Computed values

[PET-OMat-S (machine-learned potential)] sodium yttrium cobalt oxide NaYCo4O8 in #216, -3% isotropic strain within the (001) plane: strain energy per atom = 6.790 meV atom⁻¹, average of the two in-plane principal stresses (tension taken as positive) = -3.482 GPa
[DFT (PBEsol)] Sc-Ni-Zn compound Sc3NiZn2 in #164, 3 GPa: atomic volume = 17 Å3/atom
[HSE06+D3(BJ)] rhombohedral LaOF: calculated band-gap energy = 5.8 eV
[DFT (PBEsol)] Ba3Si2Ge2 in #71: density of electronic states g(E) within roughly 0.2 eV on either side of the Fermi level = 0.588 states/eV per atom, polycrystalline shear modulus in the Voigt-Reuss-Hill approximation = 22.42 GPa, Young's modulus E in the Hill approximation = 57.00 GPa, ν_VRH = 0.271, longitudinal sound velocity vl (polycrystalline) = 3.717 km s⁻¹, vt (polycrystal) = 2.083 km s⁻¹